DFT results

Sc2HfB6 in P6/mmm, neutral C interstitial, 27-atom cell / PBEsol / density of states within about 0.4 eV of the Fermi energy: 0.209 states/eV per atom
CsLiCdTe<sub>2</sub> in No. 119 / PET-OMat-S (machine-learned potential) / lowest zone-center optical phonon frequency (negative if imaginary): 40.55 cm-1
BaCu<sub>2</sub>Al in No. 59, (0 1 0) slab, film 6.9 angstroms in thickness / r2SCAN (remark: doubtful) / density of states within about 0.2 eV of the Fermi energy: 0.751 states/eV per atom
SrIrZn<sub>2</sub> in No. 194 / SevenNet-l3i5 (machine-learned potential) / mean atomic volume: 22 Å³ per atom